Computed values

Formula & Symmetry & System & Theory & Result \\
\hline
lutetium niobium oxide LuNbO$_{4}$ & P2$_{1}$ & - & DFT (PBE) & theoretical E$_{g}$ 2.85 eV \\
ordered Si$_{0.5}$Ge$_{0.5}$O$_{2}$ & Cmmm & - & DFT (r2SCAN) & K$_{0}$ 283 GPa \\
K2Sn2CTe & P3m1 & - & DFT (PBEsol) & single-crystal elastic constant C33 56.72 GPa; single-crystal elastic constant C44 12.52 GPa \\
palladium nickel germanide PdNiGe$_{2}$ & P2$_{1}$/m & - & BLYP & DOS within ~0.2 eV of E$_{F}$ 0.315 states/eV per atom \\
Hf$_{2}$Nb$_{2}$CN$_{3}$ & Pm & - & DFT (PBEsol) & DOS within ~0.4 eV of E$_{F}$ 0.302 states/eV per atom \\
ordered Sn$_{0.5}$Si$_{3.5}$GeC$_{3}$ & Pm & Sn$_\text{Si}^{0}$ center (site 7 of 7), 32 atoms/cell & DFT (r2SCAN) & DOS within ~0.4 eV of E$_{F}$ 0.094 states/eV per atom \\
ordered Cd$_{0.5}$Hg$_{0.5}$Te & P3m1 & (11-20) surface, film thickness 6.9 Å & PBE+D3 & E$_{surf}$ 0.27 J m-2 \\
ordered Ga$_{0.75}$Al$_{0.25}$N & Pm & Sn$_\text{Ga}$ center (site 3 of 3), 8.33% Sn substitution & DFT (PBE) & a-axis length 5.263 Å; cell parameter along the b axis 3.222 Å; c-axis length 5.578 Å; mean dopant–neighbour distance over the 4 closest atoms 2.131 Å; relative variation of the volume per atom 3.040 % \\